{"formula": "orthorhombic PdCuRbF5", "sg": "Pnma, orthorhombic", "xc": "r²SCAN", "formation energy per atom [eV atom⁻¹]": -2.0}
{"formula": "monoclinic ZrRb3F7", "sg": "Cm, monoclinic", "xc": "r²SCAN", "formation energy per atom [eV atom⁻¹]": -3.5}
{"formula": "orthorhombic Cs3NaRe6C6N6Se8", "sg": "Pmn2_1, orthorhombic", "xc": "r²SCAN", "formation energy per atom [eV atom⁻¹]": -0.5}
{"formula": "triclinic C11H13N3O3", "sg": "P-1, triclinic", "xc": "r²SCAN+rVV10", "formation energy per atom [eV atom⁻¹]": -0.2}
{"formula": "tetragonal AuCuRb2F6", "sg": "I4/mmm, tetragonal", "xc": "r²SCAN", "formation energy per atom [eV atom⁻¹]": -2.1}
{"formula": "monoclinic C10H8BrNO3", "sg": "P2_1, monoclinic", "xc": "r²SCAN+rVV10", "formation energy per atom [eV atom⁻¹]": -0.1}
{"formula": "orthorhombic FeVAs2", "sg": "Pmn2_1, orthorhombic", "xc": "r²SCAN", "formation energy per atom [eV atom⁻¹]": -0.4}
{"formula": "orthorhombic FrLiCmO3", "sg": "Cmcm, orthorhombic", "xc": "r²SCAN", "formation energy per atom [eV atom⁻¹]": -2.3}
{"formula": "triclinic C16H10F2O3", "sg": "P-1, triclinic", "xc": "r²SCAN+rVV10", "formation energy per atom [eV atom⁻¹]": -0.3}
{"formula": "orthorhombic In6Ag6Ca", "sg": "Immm, orthorhombic", "xc": "r²SCAN", "formation energy per atom [eV atom⁻¹]": -0.2}
{"formula": "monoclinic Bi4Rh2Ca3", "sg": "C2/m, monoclinic", "xc": "r²SCAN+rVV10", "formation energy per atom [eV atom⁻¹]": -0.6}
{"formula": "ZnGa2Al", "sg": "P4/mmm", "xc": "r²SCAN", "formation energy per atom [eV atom⁻¹]": 0.1}
{"formula": "monoclinic NpPd2Na2S4", "sg": "C2/m, monoclinic", "xc": "r²SCAN", "formation energy per atom [eV atom⁻¹]": -1.1}
{"formula": "trigonal Al2WV6", "sg": "P-31m, trigonal", "xc": "r²SCAN", "formation energy per atom [eV atom⁻¹]": -0.1}
{"formula": "hexagonal Zn3AgLa", "sg": "P6_3/mmc, hexagonal", "xc": "r²SCAN", "formation energy per atom [eV atom⁻¹]": -0.2}
{"formula": "YCoBN", "sg": "P4/nmm", "xc": "r²SCAN", "formation energy per atom [eV atom⁻¹]": -1.1}
{"formula": "monoclinic InBa5Br5", "sg": "C2/m, monoclinic", "xc": "r²SCAN+rVV10", "formation energy per atom [eV atom⁻¹]": -1.8}
{"formula": "hexagonal BiAu4Y", "sg": "P6/mmm, hexagonal", "xc": "r²SCAN", "formation energy per atom [eV atom⁻¹]": -0.4}
{"formula": "Sr5LaN4", "sg": "C2/m", "xc": "r²SCAN", "formation energy per atom [eV atom⁻¹]": -0.8}
{"formula": "orthorhombic Sn3Pd", "sg": "Cmce, orthorhombic", "xc": "r²SCAN", "formation energy per atom [eV atom⁻¹]": -0.2}
{"formula": "Rh2ZrGa", "sg": "Fm-3m", "xc": "r²SCAN", "formation energy per atom [eV atom⁻¹]": -0.9}
{"formula": "monoclinic NpCs4Br7", "sg": "C2/m, monoclinic", "xc": "r²SCAN+U", "formation energy per atom [eV atom⁻¹]": -2.0}
{"formula": "hexagonal InF", "sg": "P6_3/m, hexagonal", "xc": "r²SCAN+rVV10", "formation energy per atom [eV atom⁻¹]": -1.8}
{"formula": "PtCrTiO6", "sg": "P42nm", "xc": "r²SCAN", "formation energy per atom [eV atom⁻¹]": -2.0}
{"formula": "hexagonal GaTaTiC", "sg": "P6_3mc, hexagonal", "xc": "r²SCAN", "formation energy per atom [eV atom⁻¹]": -0.8}
{"formula": "monoclinic Al4GaAg", "sg": "P2/c, monoclinic", "xc": "r²SCAN", "formation energy per atom [eV atom⁻¹]": 0.1}
{"formula": "trigonal Ir8MgSc3", "sg": "P3m1, trigonal", "xc": "r²SCAN", "formation energy per atom [eV atom⁻¹]": -0.7}
{"formula": "cubic Cr4CdAgSe8", "sg": "F-43m, cubic", "xc": "r²SCAN", "formation energy per atom [eV atom⁻¹]": -0.7}
{"formula": "HfNi9Ge2", "sg": "P4/mmm", "xc": "r²SCAN", "formation energy per atom [eV atom⁻¹]": -0.3}
{"formula": "Cs3SnBr7", "sg": "P4/mbm", "xc": "r²SCAN+rVV10", "formation energy per atom [eV atom⁻¹]": -1.5}
{"formula": "monoclinic DyLiO2", "sg": "P2_1/c, monoclinic", "xc": "r²SCAN", "formation energy per atom [eV atom⁻¹]": -3.2}
{"formula": "monoclinic MnCuNa2O4", "sg": "P2/m, monoclinic", "xc": "r²SCAN+U", "formation energy per atom [eV atom⁻¹]": -1.6}